Simulation summary

LDA gives Al2In2La in I4/mmm a density of states N(E) averaged over approximately EF ± 0.4 eV of 0.454 states/eV per atom. PBEsol gives W2Ru in Cmmm a softest optical mode frequency at q = 0 (negative if unstable) of -50.52 cm^-1. PBEsol gives Ti3Ir2CuGa2Al in Amm2 (remark: doubtful) a resistivity ρ at 300 K of 111 micro-ohm cm. Stillinger-Weber (force field) predicts that ordered Cd0.25Zn0.75S in P-4m2 has a volume of 21 A^3/atom. PBEsol predicts that Ag2BC2 in I4/mmm (on the lattice of Mg2BC2) has a density of states N(E) averaged over approximately EF ± 0.2 eV of 0.561 states/eV per atom. LDA predicts that Pb3GeSn2 in P3m1 has a c33 of 75.01 GPa, a c44 of 18.65 GPa, a ν (Hill average) of 0.286, a longitudinal sound velocity vl (polycrystalline) of 2.966 km/s, a transverse wave speed cT in a polycrystalline solid of 1.624 km/s and a Debye temperature from elastic constants of 167.8 K. HSE06+D3(BJ) gives Ga2InAlO6 in Cm an effective mass of electrons of 0.29 m₀. r²SCAN+rVV10 predicts that RhMnCaAs2 in F222 has a volume of 17 A^3/atom. GAM predicts that CuNi2PdSc4 in R-3m (-0.5% biaxial strain in the (10-10) plane) has a density of states N(E) averaged over approximately EF ± 0.2 eV of 0.750 states/eV per atom, a total energy per atom referenced to zero strain of 0.561 meV per atom and an average in-plane normal stress (+ tensile, − compressive) of -0.847 GPa. optB88-vdW gives Hf3C2N in I4/mmm an E_form of -1.5 eV atom⁻¹. PET-OMat-S+D3(BJ) (machine-learned potential) predicts that Li2BaSe2 in P-3m1 has a c44 of 27.18 GPa, a ν (Hill average) of 0.240, a longitudinal sound velocity vl (polycrystalline) of 3.997 km/s, a transverse wave speed cT in a polycrystalline solid of 2.338 km/s and a Debye temperature from elastic constants of 265.2 K. rMS-RPBEl predicts that InAl5P4Bi2 in P3m1 has a density of states N(E) averaged over approximately EF ± 0.4 eV of 0.183 states/eV per atom. r2SCAN gives SrSiO3 in P212121 (on the lattice of BaSiO3) a calculated minimum direct energy gap of 5.059 eV. vdW-DF-cx predicts that Sn2TiSe6 in R-3 (remark: doubtful: it includes the strain energy of another functional's geometry) has an E_form of -0.6 eV atom⁻¹. PBEsol gives Ga4Al2PAs5 in Pmm2 a volume of 22 A^3/atom. N12 gives RbIBr in C2/m (remark: doubtful) a hole effective mass mh* harmonically averaged over directions of 2.784 m₀.